Task: estimate the r2SCAN result for Cs₂Rb₂BeAsP (space group R3m) ((0001)-plane biaxial strain: +2.25%) (remark: doubtful).
Answer: mean electronic relative permittivity 4.327 and long-wavelength refractive index (mean over directions) 2.080

Task: estimate the rVV10 result for Hf2TiS6 (space group P-3m1) (-2% biaxial strain in the (0001) plane).
Answer: lowest optical phonon at the zone centre (negative if imaginary) -68.35 cm⁻¹

Task: estimate the r2SCAN+rVV10 result for BaRhCoSb₂ (space group I4̄m2).
Answer: net magnetic moment 0.35 μB/atom

Q: What does LDA give for Na₂PbBr₄ (space group Cmmm)?
A: The hole mass (harmonic mean over directions) is 1.268 m_e.